Simulation summary

PW91 run on hafnium ditelluride, free-standing 2D crystal, biaxially strained in plane by +1% finished: density of states within about 0.2 eV of the Fermi level = 0.198 states/eV per atom, energy relative to the unstrained cell = 1.060 meV/atom, mean in-plane stress, positive in tension = 0.575 N/m